PBEsol ΔSCF on r²SCAN+rVV10 geometries gives an F atom (bonded to C, and to Hf of the surface) of intact adsorbed hexafluoroacetylacetone (enol) on hydroxylated (001) face of monoclinic-phase HfO₂ bearing 7.6 bridging OH groups per square nanometer (coverage 0.95 per nm²) (remark: not checked against measurements; at best metastable, as a reacted form is lower) a shift in fluorine 1s binding energy from that of fluorine bonded to carbon in Hhfac vapor at 1.32 Å from the neighboring heavy atom of -0.89 eV.
ωB97M-V/C-PCM//B3LYP-D4 gives the reaction of the ZrO₂ model cluster Zr(OH)₃-OZr(OH)₃ with two molecules of HF in water that breaks the Zr–O bond (3 further explicit waters, etchant at 1 mol/L, its parts already together, a path on which the metal first binds the new group) (remark: this method missed its lab check; includes the metal's uptake of water; the metal may hold too few waters; forms with a further bridge, which can be much lower, were left out) a ΔG(TS4) vs. separated reactants (2 H transfers, 25 °C) of -167.4 kJ mol⁻¹, a relative Gibbs energy of intermediate 4 with respect to the separated reactants, with the bond intact and a new group other than water on the metal, at 25 °C of -172.8 kJ mol⁻¹, a Gibbs energy at 25 °C of the fifth transition state, in which the zirconium–oxygen bond breaks, measured from the separate reactants of -165.4 kJ mol⁻¹ and a G(product complex) − G(separated reactants) at 25 °C of -214.6 kJ mol⁻¹.
PBEsol on HSE06 geometries predicts that Ni on Si's site in 3C-SiC in F-43m (3C polytype, charge -1, spin 3/2, about Td symmetry, nucleus: Si with 4 C at 1.85 to 1.90 Å, 3.07 Å from the atom with the most spin, mean of 12 alike) has a Voronoi spin population of the atom of 0.022 electrons.
r²SCAN gives O_i in a-In-Ga-O (In:Ga = 1:1) (charge -2, as an oxide ion, with O bonded to Ga at 1.94 Å, In at 2.10 Å, In at 2.10 Å) (remark: a learned potential made the glass) a highest harmonic LVM wavenumber of the defect in a rigid host of 605 cm-1 and an AIM charge q(O) of that atom of -1.30 e.